Computed values

The band of the C-H stretch of CH3 bonded to N (mixed with the antisymmetric C-H stretch of CH3 bonded to N; the higher in wavenumber of 2 such; 2 modes per cell) at the reacting site before the step N-Hf(NH2)(NMe2)2* + NH3 → N-Hf(NH2)2(NMe2)* + HNMe2 (earlier: Hf(NMe2)4 binds at N-H and loses NMe2 as HNMe2, then NH3 replaces the grafted group's NMe2 with NH2, releasing HNMe2) on β-Si₃N₄(0001) surface terminated with 6.0 NH₂ and 6.0 NH per nm² (cell area 1.5 nm²) was studied in PBEsol, where its mean length of the stretching bonds equals 1.104 Å.
Within r2SCAN on r2SCAN+rVV10 geometries, a Cl atom (in ClMoO2; bonded to Mo) of the adsorbed product of the step MoO2Cl2 → MoO2Cl* + Cl* on clean InAs(110) surface (adsorbed at an areal density of 0.64/nm²) (remark: the product may have lower forms) is found to have a Bader charge of Cl (ground state) of -0.46 e.
gaseous BCl2(NH3) (name: amminedichloroboron) was studied in G0W0@ωB97X-D3(BJ)//ωB97X-D3(BJ) (remark: not checked against measurements), where its binding energy of occupied level 13 (counted from the highest, with levels of like energy grouped) equals 31.1 eV.
Interstitial Ni in α-Al2O3 in R-3c (net spin 2 μB at charge +2 and 1 μB at charge +1) was studied in HISS (remark: this method missed its lab check), where its transition level above valence band (+2/+1) equals 5.09 eV and its transition level below conduction band (+2/+1) equals 4.35 eV.
the anatase polymorph of TiO₂ with substitution of 1 Ti by P and 1 O by N in every 16 formula units (most stable arrangement identified, P1 cell fully relaxed at 0 GPa, ideal anatase axis convention with a ≤ b) was studied in r2SCAN+rVV10 (remark: not checked against measurements; includes local shifts around the defects), where its mean polar displacement of Ti along a equals 0.033 Å, its mean polar displacement of Ti along b equals 0.005 Å and its mean polar displacement of Ti along c equals 0.019 Å.
Within r2SCAN+rVV10//rev-vdW-DF2, the reaction SiCl₄* → SiCl₃* + Cl* on Si-terminated CoSi₂(111) precovered with 3.4 (Cp) per nm² (surface cell area 1.49 nm²) (remark: the same calculation in rev-vdW-DF2 missed its lab check on clean surfaces' barriers; the barrier may be too high, as the path starts above the reactants' lowest state; the surface itself rearranges; the layer rearranges into a higher form than its reference, and a lower one may exist; the search may have missed a lower arrangement of the layer; the barrier may be too low, as DFT didn't follow the whole path) is found to have an activation barrier from the adsorbed reactant of 1.91 eV and an energy of the transition state relative to the gas-phase reactant of 1.45 eV.
Within HSE06, the complex formed by boron on the gallium site and cadmium on the gallium site (BGa–CdGa) in GaN (charge 0, spin 1/2, about C1 symmetry, nucleus: Ga with 4 N at 1.93 to 2.03 Å, 2.03 Å from the atom with the most spin) is found to have a quadrupole coupling eQVzz/h of ⁶⁹Ga of 22.4 MHz, a field-gradient asymmetry η of 0.40, a net spin on the atom (in its Voronoi cell) of -0.007 electrons, a net s spin on the atom (in its PAW sphere) of -0.005 electrons, a net p spin on the atom (in its PAW sphere) of -0.009 electrons and a net d spin on the atom (in its PAW sphere) of 0.007 electrons.
Within ωB97M-V/SMD//B3LYP-D4, the intermediate in the aqueous cleavage of the Ge-F bond of Ge(OH)3-F by HF2⁻ (3 further explicit waters, etchant at 1 mol/L, associative path; at this point: adduct) is found to have a Ge-F Wiberg bond order (bond to the leaving group) of 0.47, an intrinsic atomic orbital charge on the central Ge of 1.80 e and an intrinsic atomic orbital charge on the leaving F of -0.62 e.
Within PBEsol on r2SCAN geometries, Ta dissolved in RuTi in Pm3̄m (Δμi ≤ 0 and vacancy E_f ≥ 0 as the only bounds on the rich limits, no limits from other compounds) (remark: the same calculation in r2SCAN missed its lab check) is found to have an equilibrium activation energy of diffusion by Ti vacancies, from its most stable site (Ru-rich) of 5.40 eV and an equilibrium activation energy of diffusion by Ti vacancies, from its most stable site (Ti-rich) of 7.30 eV.
Within rev-vdW-DF2//r2SCAN+rVV10, the etch step CF3I(g) → CF3 (on 1 O) + I (on 2 Hf), with the surface's O-Hf and Hf-O formed, and O-Hf and Hf-O parted (CF3I breaking its C-I bond) on bare monoclinic HfO2(001) (1.06 nm² cell) (remark: not checked against measurements; the surface is metastable, as it has a lower form) is found to have an activation barrier (from the adsorbed state) of 1.58 eV, a transition-state energy (relative to the separated reactants) of 0.99 eV, a reverse barrier of 3.56 eV and an overall barrier (largest rise from any state to a later one) of 1.58 eV.
Within r2SCAN+rVV10, Zn-Ti co-doped h-BN-like AlN (8.33% Zn, 8.33% Ti of cation sites), constrained to be planar (-3% biaxial strain relative to the wurtzite phase's (0001) plane, one Al₄₀Zn₄Ti₄N₄₈ SQS cell) is found to have a volume per cation site of 18.71 Å³, a c/a ratio of 1.533 and a mean in-plane stress (positive if tensile) of -53.2 GPa.
O₂* → 2 O* on EtCp-precovered Rh(211) (1.7 EtCp/nm²) (surface cell area 1.78 nm²) was studied in optB88-vdW//rev-vdW-DF2 (remark: the same calculation in rev-vdW-DF2 missed its lab check on clean surfaces' barriers), where its reverse activation barrier from the separately adsorbed products equals 2.82 eV.
Rhodium on the tin site (RhSn) in cassiterite (SnO₂) (+1 charge state, total spin 1, close to D2h) was studied in DD-PBE0 on HSE06 geometries, where its net spin on all the O atoms equals 0.85 electrons, its net spin on all the Rh atoms equals 1.17 electrons and its net spin on all the Sn atoms equals -0.01 electrons.
Within LAK on r2SCAN geometries, an O atom (bonded to 2 Ga and 1 Zn; 3.59 Å from the defect) at interstitial H (charge +1; as a hydroxyl; nearest metals Ga at 2.4 Å, Zn at 2.4 Å, Zn at 2.5 Å, Ga at 2.6 Å and Zn at 2.7 Å) in amorphous Ga-Zn mixed oxide with a molar Ga-to-Zn ratio of 1:5 (remark: such values missed their lab check; a learned potential made the glass) is found to have a quadrupole coupling C_Q of ¹⁷O of 4.75 MHz.
The complex formed by fluorine on the oxygen site and the oxygen vacancy (FO–VO) in quartz-type GeO₂ (net charge +1 e) was studied in r2SCAN, where its Bader charge of Ge (one atom 1.2 Å from the defect's centre) equals 1.76 e, its Bader charge of O (one atom 1.8 Å from the defect's centre) equals -1.23 e, its Bader charge of O (one atom 2.1 Å from the defect's centre) equals -1.25 e, its Bader charge of Ge (one atom 2.7 Å from the defect's centre) equals 2.01 e, its Bader charge of O (one atom 3.1 Å from the defect's centre) equals -1.25 e and its Bader charge of O (one atom 3.2 Å from the defect's centre) equals -1.28 e.
Within r2SCAN with half a core hole, an O atom (neighbours Zn at 2.05 Å (which has 4 O), Zn at 2.06 Å (4 O), In at 2.14 Å (6 O), In at 2.16 Å (6 O)) in amorphous InGaZnO_x (In/Ga/Zn molar ratio 2/1/3) (undefected host, quenched structure no. 4, broadening width 1 eV, energies corrected to reproduce the experimental peak in ZnO) (remark: not checked against measurements; a learned potential made the glass) is found to have a peak cross-section of the O K-edge absorption (1st of 3 peaks) of 1.07 Mb, a peak cross-section of the O K-edge absorption (2nd of 3 peaks) of 1.08 Mb and a peak cross-section of the O K-edge absorption (3rd of 3 peaks) of 0.70 Mb.
Within r2SCAN on r2SCAN+rVV10 geometries, a freestanding Hf₀.₅Zr₀.₅O₂ membrane with (101) faces and 6 cation layers, derived from the tetragonal P42/nmc polymorph (indexed on a 3.6 × 3.6 × 5.2 Å cell, Hf and Zr in alternate planes, 1×2 cell, bare, doped with 2 La for Hf and 1 O vacancy per 90 Å² cell, dopants in the outermost cation layer at the face with the lower vacuum level before doping) (remark: not checked against measurements) is found to have a solution energy (taking up hexagonal La2O3 and giving off monoclinic HfO2) of -1.531 eV per La and a change on doping in the vacuum-level step (face with the higher vacuum level before doping minus face with the lower vacuum level before doping) of 0.67 eV.
gaseous Te(SiH3)2 (name: bis(silyl)tellurium) was studied in G0W0@ωB97X-D3(BJ)//ωB97X-D3(BJ), where its binding energy of occupied level 1 (counted from the highest, with levels of like energy grouped) equals 8.5 eV.
Within r2SCAN, a Ga atom (neighbours O at 1.77, 1.86, 1.86 and 1.93 Å; nearest metal Ga at 3.15 Å) in amorphous In-Ga oxide (In:Ga = 1:2) (defect-free, quenched sample 7) (remark: not checked against measurements; a learned potential made the glass) is found to have an initial-state Ga 1s binding-energy shift (relative to its element's mean in the defect-free film) of -0.20 eV.
The complex formed by beryllium on the gallium site and oxygen on the arsenic site (BeGa–OAs) in GaAs (net charge -1, electron spin 1/2, roughly Cs local symmetry) was studied in HSE06 (remark: this charge is never the stable one), where its net spin on all the As atoms equals 0.30 electrons, its net spin on all the Be atoms equals 0.01 electrons, its net spin on all the Ga atoms equals 0.60 electrons and its net spin on all the O atoms equals 0.08 electrons.
The complex formed by aluminum on the gallium site and calcium on the gallium site (AlGa–CaGa) in β-Ga₂O₃ (charge +1, spin 1, on the Ga site with 6 O at a mean 2.00 Å and the Ga site with 6 O at a mean 2.00 Å, about C1 symmetry, nucleus: Al with 6 O at 1.88 to 1.96 Å, part of the defect, 5.24 Å from the atom with the most spin) was studied in r2SCAN on HSE06 geometries (remark: the isotropic part lacks core polarization), where its isotropic ²⁷Al hyperfine coupling a equals -7.83 MHz and its axial ²⁷Al hyperfine coupling b (A∥ = a + 2b) equals 0.46 MHz.
The reaction Ge-H* + ZnEt2 → Ge-ZnEt* + C2H6 (ligand exchange on a hydrogen-ended surface) on Ge(111) with one H atom bonded to every first-layer Ge atom (1.25 nm² surface cell) was studied in r2SCAN+rVV10 (remark: not checked against measurements), where its activation barrier (from the adsorbed state) equals 1.02 eV, its transition-state energy (relative to the separated reactants) equals 0.60 eV, its reverse barrier (from the adsorbed products) equals 2.09 eV and its overall barrier (largest rise from any state to a later one, desorption included) equals 1.02 eV.
Within r2SCAN, substitutional Zn on an Hf site near the amorphous HfO₂/amorphous InGa₃Zn₂O₈ interface (located 1.7 Å from interface 1 within amorphous HfO₂, 6 O nearest neighbours, EF at VBM(a-InGa₃Zn₂O₈), μ referenced to hcp Zn, hcp Hf) (remark: one site in one model; not checked against measurements) is found to have a formation energy (charge 0) of 8.66 eV.
Within r2SCAN+rVV10, the reaction O-H* + Ta(NMe2)5 → O-Ta(NMe2)4* + HNMe2 (first ligand exchange) on hydroxylated wurtzite ZnO(10-10), with 3.0 terminal OH, 3.0 bridging OH and 3.0 H2O per nm² (1.34 nm² cell) (remark: crowded by its periodic images) is found to have a Bader charge of the reacting H atom at the transition state of 0.57 e, a Bader charge of the reacting Ta atom at the transition state of 2.74 e and a Bader charge of the reacting N atom at the transition state of -1.21 e.
Within LAK on r2SCAN geometries, an O atom (bonded to 1 In and 3 Zn at 2.00 to 2.08 Å) in amorphous In-Zn mixed oxide with a molar In-to-Zn ratio of 1:3 (undefected host, quenched structure no. 7) (remark: such values missed their lab check; a learned potential made the glass; the sign means little, as η is near 1) is found to have a quadrupole coupling C_Q of ¹⁷O of -1.69 MHz.
Within rev-vdW-DF2, the transition state for diffusion of N into the Si-terminated hexagonal MoSi2(10-11) surface (the most weakly bound atom of an adsorbed layer of 5.6 N atoms/nm² (4 per cell), with the others left on the surface, between its most stable site up to 2.15 Å deep and that 2.15 to 4.3 Å deep) (remark: the layer reconstructs the surface, and other reconstructions may be lower) is found to have a height of N above the clean surface's top atoms of -2.38 Å, a distance from N to the nearest Si of 1.78 Å, a distance from N to the nearest Mo of 1.96 Å, a distance from N to the nearest other N of the layer of 3.01 Å and a Bader charge of N of -1.76 e.
Within HSE06, copper on the zinc site (CuZn) in MgZn₇Se₈ in F4̄3m (ordered compound, not a random alloy, Wyckoff site 4b, 4 × Se at d_avg = 2.47 Å) is found to have a distance from the Cu atom to its nearest neighbour, Se (charge 0) of 2.41 Å, a displacement of the Cu atom from the lattice site (charge 0) of 0.02 Å, a distance from the Cu atom to its nearest neighbour, Se (charge -1) of 2.43 Å and a displacement of the Cu atom from the lattice site (charge -1) of 0.01 Å.
the intermediate in aqueous H₂O₂ oxidation of the Zn-Se bond in the Zn(OH)(H₂O)₂-SeH ZnSe cluster model (3 further explicit waters, etchant at 1 mol/L, multistep oxidation; at this point: with the bond whole and a new group other than water on the metal) was studied in ωB97M-V/SMD//B3LYP-D4, where its Zn-Se Wiberg bond order (bond to the leaving group) equals 0.39, its intrinsic atomic orbital charge on the central Zn equals 1.46 e and its intrinsic atomic orbital charge on the leaving Se equals -0.80 e.
Within PBE0-D3(BJ) on r2SCAN+rVV10 geometries, the reaction Si-O + HBr → Si-Br + H-O of one molecule with one Si-O bond in amorphous SiOCN with 11 at.% H (Si₄₀O₄₀N₁₈C₁₀H₁₄ model) (cleavage of one 1.67 Å bond chosen for a low-lying product, between an attacked Si bonded to 3 O and 1 C and a leaving O bridging 2 Si at an angle of 153°) (remark: the glass is a bond-switching model) is found to have a calculated gap of the cell at Γ (before the molecule comes) of 6.46 eV, a calculated gap of the cell at Γ (with the molecule beside it, before it reacts) of 6.46 eV, a calculated gap of the cell at Γ (at the transition state) of 5.32 eV and a calculated gap of the cell at Γ (in the product) of 6.49 eV.
Within HSE06, sodium- and indium-codoped wurtzite ZnO, with 25% and 25% of cation sites occupied, respectively (zero stress, one Zn₂₄Na₁₂In₁₂O₄₈ special quasirandom structure (SQS), single-domain) (remark: not checked against measurements) is found to have an elastic constant C11 of 134 GPa, an elastic constant C12 of 78 GPa, an elastic constant C13 of 69 GPa, an elastic constant C33 of 97 GPa and an elastic constant C44 of 34 GPa.
Pca2₁ Hf₀.₅Zr₀.₅O₂ with Al on 6.25% and Ta on 6.25% of the cation sites (coherent with the (001) plane of the polar phase at -2% biaxial strain, in its own most stable orientation, one SQS supercell (Hf₁₄Zr₁₄Al₂Ta₂O₆₄)) was studied in LDA (remark: not checked against measurements), where its energy relative to the polar Pca21 film equals -17.9 meV per formula unit.
Within r2SCAN, an O atom (bonded to 3 Zn; to 4 Zn without the defect; 1.63 Å from the defect) at interstitial H (charge +1; as a hydroxyl; nearest metals Zn at 2.3 Å, Zn at 2.4 Å, Zn at 2.8 Å, Zn at 2.8 Å and Zn at 2.8 Å) in amorphous In-Zn mixed oxide with a molar In-to-Zn ratio of 1:5 (remark: not checked against measurements; a learned potential made the glass; without the cell's charged background, about 0.2 eV higher per unit of positive charge; with the core hole its sign may differ) is found to have an initial-state O 1s binding-energy shift (relative to its element's mean in the defect-free film) of -0.03 eV and an initial-state O 1s binding-energy shift (relative to the same atom without the defect) of 0.09 eV.